Simulation summary

## ordered W0.25Mo0.75S2 in P-6m2
r2SCAN+rVV10 and r2SCAN results
frequency of the strongest Raman-active phonon: 415 cm-1
area percentage of the strongest Raman peak: 27
scattering efficiency of the strongest Raman-active phonon: 1100 ×10⁻⁹ per cm per sr
Raman efficiency summed over all modes: 4200 ×10⁻⁹ per cm per sr
mean ε_∞: 11.46

## SrAl2SiO3N2 in P212121
r²SCAN results
frequency of the strongest Raman-active phonon: 261 cm-1
area percentage of the strongest Raman peak: 20
scattering efficiency of the strongest Raman-active phonon: 18 ×10⁻⁹ per cm per sr
Raman efficiency summed over all modes: 89 ×10⁻⁹ per cm per sr
mean ε_∞: 3.28

## SnSbBS4 in P21
r2SCAN+rVV10 and r2SCAN results
frequency of the strongest Raman-active phonon: 157 cm-1
area percentage of the strongest Raman peak: 18
scattering efficiency of the strongest Raman-active phonon: 4100 ×10⁻⁹ per cm per sr
Raman efficiency summed over all modes: 23000 ×10⁻⁹ per cm per sr
mean ε_∞: 7.19

## ordered Mg0.25Hg0.25Cd0.5Se in I-42m
r2SCAN+rVV10 and r2SCAN results
frequency of the strongest Raman-active phonon: 67 cm-1
area percentage of the strongest Raman peak: 45
scattering efficiency of the strongest Raman-active phonon: 470 ×10⁻⁹ per cm per sr
Raman efficiency summed over all modes: 1000 ×10⁻⁹ per cm per sr
mean ε_∞: 6.50

## SmSF in P4/nmm
r²SCAN results
frequency of the strongest Raman-active phonon: 273 cm-1
area percentage of the strongest Raman peak: 41
scattering efficiency of the strongest Raman-active phonon: 170 ×10⁻⁹ per cm per sr
Raman efficiency summed over all modes: 420 ×10⁻⁹ per cm per sr
mean ε_∞: 5.37

## RbSb(SO4)F2 in Pna21
r²SCAN results
frequency of the strongest Raman-active phonon: 958 cm-1
area percentage of the strongest Raman peak: 12
scattering efficiency of the strongest Raman-active phonon: 46 ×10⁻⁹ per cm per sr
Raman efficiency summed over all modes: 370 ×10⁻⁹ per cm per sr
mean ε_∞: 2.66

## YAgSeS in P21
r²SCAN results
frequency of the strongest Raman-active phonon: 172 cm-1
area percentage of the strongest Raman peak: 12
scattering efficiency of the strongest Raman-active phonon: 200 ×10⁻⁹ per cm per sr
Raman efficiency summed over all modes: 1800 ×10⁻⁹ per cm per sr
mean ε_∞: 7.40

## inverse spinel Mg2TiO4 in Imma
r²SCAN results
frequency of the strongest Raman-active phonon: 702 cm-1
area percentage of the strongest Raman peak: 29
scattering efficiency of the strongest Raman-active phonon: 89 ×10⁻⁹ per cm per sr
Raman efficiency summed over all modes: 310 ×10⁻⁹ per cm per sr
mean ε_∞: 3.87